Ca2HgPt2 (space group Immm, no. 71) was studied in PET-OMat-S (machine-learned potential), where its bulk modulus K equals 75 GPa.